Ca8Pd2Sb (space group #12) by r2SCAN -> imaginary part of the interband dielectric function at 3 eV 6.1, imaginary part of the interband dielectric function at 5 eV 4.0
Pd5Pt2Zn (space group #55) by r2SCAN -> imaginary part of the interband dielectric function at 3 eV 11, imaginary part of the interband dielectric function at 5 eV 4.8
Y4GaAlO (space group #63) by r2SCAN -> imaginary part of the interband dielectric function at 3 eV 7.3, imaginary part of the interband dielectric function at 5 eV 6.2
ScTaAl4 (space group #216) by r2SCAN -> imaginary part of the interband dielectric function at 3 eV 19, imaginary part of the interband dielectric function at 5 eV 12
RhPdCuSn (space group #216) by r2SCAN -> imaginary part of the interband dielectric function at 0.5 eV 39, imaginary part of the interband dielectric function at 0.75 eV 20, imaginary part of the interband dielectric function at 1 eV 13, imaginary part of the interband dielectric function at 1.25 eV 15, imaginary part of the interband dielectric function at 1.5 eV 14, imaginary part of the interband dielectric function at 2 eV 13
Mo6AlSn (space group #200) by r2SCAN -> imaginary part of the interband dielectric function at 3 eV 23, imaginary part of the interband dielectric function at 5 eV 11
Mg2AgAl (space group #38) by r2SCAN -> imaginary part of the interband dielectric function at 0.5 eV 85, imaginary part of the interband dielectric function at 0.75 eV 41, imaginary part of the interband dielectric function at 1 eV 32, imaginary part of the interband dielectric function at 1.25 eV 37, imaginary part of the interband dielectric function at 1.5 eV 40, imaginary part of the interband dielectric function at 2 eV 25
CuMn2O4 (space group I41/amd) by r2SCAN+U -> imaginary part of the interband dielectric function at 0.5 eV 13, imaginary part of the interband dielectric function at 0.75 eV 9.3, imaginary part of the interband dielectric function at 1 eV 7.4, imaginary part of the interband dielectric function at 1.25 eV 7.0, imaginary part of the interband dielectric function at 1.5 eV 10, imaginary part of the interband dielectric function at 2 eV 5.8
SrY3Al8 (space group #160) by r2SCAN -> imaginary part of the interband dielectric function at 0.5 eV 71, imaginary part of the interband dielectric function at 0.75 eV 43, imaginary part of the interband dielectric function at 1 eV 28, imaginary part of the interband dielectric function at 1.25 eV 24, imaginary part of the interband dielectric function at 1.5 eV 25, imaginary part of the interband dielectric function at 2 eV 30
Sr3In3Ga2 (space group #63) by r2SCAN -> imaginary part of the interband dielectric function at 3 eV 14, imaginary part of the interband dielectric function at 5 eV 4.2
PdPtB (space group #31) by r2SCAN -> imaginary part of the interband dielectric function at 3 eV 11, imaginary part of the interband dielectric function at 5 eV 11
Cs2AgPbF6 (space group #225) by r2SCAN -> imaginary part of the interband dielectric function at 0.5 eV 0.02, imaginary part of the interband dielectric function at 0.75 eV 1.7, imaginary part of the interband dielectric function at 1 eV 9.0, imaginary part of the interband dielectric function at 1.25 eV 4.5, imaginary part of the interband dielectric function at 1.5 eV 0.02, imaginary part of the interband dielectric function at 2 eV 0.07
NiAgSb2 (space group P-3m1) by r2SCAN -> imaginary part of the interband dielectric function at 0.5 eV 20, imaginary part of the interband dielectric function at 0.75 eV 27, imaginary part of the interband dielectric function at 1 eV 31, imaginary part of the interband dielectric function at 1.25 eV 31, imaginary part of the interband dielectric function at 1.5 eV 36, imaginary part of the interband dielectric function at 2 eV 22
CaNi2Sn (space group #194) by r2SCAN -> imaginary part of the interband dielectric function at 0.5 eV 9.6, imaginary part of the interband dielectric function at 0.75 eV 4.3, imaginary part of the interband dielectric function at 1 eV 6.3, imaginary part of the interband dielectric function at 1.25 eV 15, imaginary part of the interband dielectric function at 1.5 eV 11, imaginary part of the interband dielectric function at 2 eV 9.1
In3Ga2Bi4 (space group #12) by r2SCAN+rVV10 -> imaginary part of the interband dielectric function at 3 eV 12, imaginary part of the interband dielectric function at 5 eV 4.1
Sr2In7Si (space group P-4m2) by r2SCAN -> imaginary part of the interband dielectric function at 0.5 eV 39, imaginary part of the interband dielectric function at 0.75 eV 36, imaginary part of the interband dielectric function at 1 eV 31, imaginary part of the interband dielectric function at 1.25 eV 20, imaginary part of the interband dielectric function at 1.5 eV 27, imaginary part of the interband dielectric function at 2 eV 23
L12 MgAg3 (space group Pm-3m) by r2SCAN -> imaginary part of the interband dielectric function at 0.5 eV 11, imaginary part of the interband dielectric function at 0.75 eV 3.1, imaginary part of the interband dielectric function at 1 eV 1.5, imaginary part of the interband dielectric function at 1.25 eV 0.87, imaginary part of the interband dielectric function at 1.5 eV 0.60, imaginary part of the interband dielectric function at 2 eV 0.41
TiCoGe (space group P-62m) by r2SCAN -> imaginary part of the interband dielectric function at 3 eV 25, imaginary part of the interband dielectric function at 5 eV 9.9
Sc2ZnN (space group #63) by r2SCAN -> imaginary part of the interband dielectric function at 3 eV 7.9, imaginary part of the interband dielectric function at 5 eV 7.7
Rh4Zn3Al (space group #123) by r2SCAN -> imaginary part of the interband dielectric function at 0.5 eV 36, imaginary part of the interband dielectric function at 0.75 eV 17, imaginary part of the interband dielectric function at 1 eV 15, imaginary part of the interband dielectric function at 1.25 eV 12, imaginary part of the interband dielectric function at 1.5 eV 11, imaginary part of the interband dielectric function at 2 eV 13
Zr2Zn3Al (space group #69) by r2SCAN -> imaginary part of the interband dielectric function at 3 eV 11, imaginary part of the interband dielectric function at 5 eV 11
Ca4Ni2Zn3 (space group #12) by r2SCAN -> imaginary part of the interband dielectric function at 3 eV 6.3, imaginary part of the interband dielectric function at 5 eV 3.4
TaNbB4 (space group #71) by r2SCAN -> imaginary part of the interband dielectric function at 3 eV 6.7, imaginary part of the interband dielectric function at 5 eV 9.9
TiCo4Zn (space group #216) by r2SCAN -> imaginary part of the interband dielectric function at 3 eV 17, imaginary part of the interband dielectric function at 5 eV 7.8
Zr7Co2Pd2 (space group #44) by r2SCAN -> imaginary part of the interband dielectric function at 0.5 eV 95, imaginary part of the interband dielectric function at 0.75 eV 56, imaginary part of the interband dielectric function at 1 eV 38, imaginary part of the interband dielectric function at 1.25 eV 35, imaginary part of the interband dielectric function at 1.5 eV 31, imaginary part of the interband dielectric function at 2 eV 22
Ca4Ge5Si2 (space group P2/m) by r2SCAN -> imaginary part of the interband dielectric function at 0.5 eV 44, imaginary part of the interband dielectric function at 0.75 eV 34, imaginary part of the interband dielectric function at 1 eV 28, imaginary part of the interband dielectric function at 1.25 eV 24, imaginary part of the interband dielectric function at 1.5 eV 22, imaginary part of the interband dielectric function at 2 eV 18
Sr2RhGa2 (space group #12) by r2SCAN -> imaginary part of the interband dielectric function at 3 eV 6.5, imaginary part of the interband dielectric function at 5 eV 2.8
Ni3PtAl4 (space group #146) by r2SCAN -> imaginary part of the interband dielectric function at 0.5 eV 17, imaginary part of the interband dielectric function at 0.75 eV 50, imaginary part of the interband dielectric function at 1 eV 41, imaginary part of the interband dielectric function at 1.25 eV 33, imaginary part of the interband dielectric function at 1.5 eV 27, imaginary part of the interband dielectric function at 2 eV 15
DyPdIn (space group #189) by r2SCAN -> imaginary part of the interband dielectric function at 0.5 eV 33, imaginary part of the interband dielectric function at 0.75 eV 27, imaginary part of the interband dielectric function at 1 eV 27, imaginary part of the interband dielectric function at 1.25 eV 30, imaginary part of the interband dielectric function at 1.5 eV 18, imaginary part of the interband dielectric function at 2 eV 15
MnP-type PdSn by r2SCAN -> imaginary part of the interband dielectric function at 0.5 eV 40, imaginary part of the interband dielectric function at 0.75 eV 34, imaginary part of the interband dielectric function at 1 eV 32, imaginary part of the interband dielectric function at 1.25 eV 26, imaginary part of the interband dielectric function at 1.5 eV 27, imaginary part of the interband dielectric function at 2 eV 24
La6Co2Rh (space group P-31m) by r2SCAN+rVV10 -> imaginary part of the interband dielectric function at 3 eV 14, imaginary part of the interband dielectric function at 5 eV 3.3
BaIrO3 (space group P63/mmc) by r2SCAN -> imaginary part of the interband dielectric function at 3 eV 0.53, imaginary part of the interband dielectric function at 5 eV 1.3